Simulation summary

Calculations on the (11-20) surface of Zr5AlSn3 (P63/mcm) with r2SCAN yield a vacuum work function of 3.94 eV.
With r2SCAN, we obtain for the (211) surface of NbNiAl (Imma) a vacuum work function of 4.31 eV.
Calculations on the (30-32) face of ErIrIn (P-62m, hexagonal) with r2SCAN yield a vacuum work function of 3.82 eV.
Calculations on the (11-20) surface of NbAg2 (P6/mmm) with r2SCAN yield a vacuum work function of 4.72 eV.
With r2SCAN, we obtain for the (10-12) face of ω-WB2 a vacuum work function of 4.70 eV.
Calculations on the (100) face of L10 FePt with r2SCAN yield a vacuum work function of 4.51 eV.
With r2SCAN, we obtain for the (100) face of PtP2 (C2/c, monoclinic) a vacuum work function of 5.32 eV.
With r2SCAN+rVV10, we obtain for the (101) face of PbNdO (P4/nmm, tetragonal) a vacuum work function of 3.46 eV.